{"compound": "NbSiO4", "space_group": "I4/mcm, #140", "method": "r²SCAN", "magnetic moment [μ_B/atom]": 0.17}
{"compound": "AuMnBa2Te2F3", "space_group": "Cm, #8", "method": "r²SCAN+rVV10", "magnetic moment [μ_B/atom]": 0.00}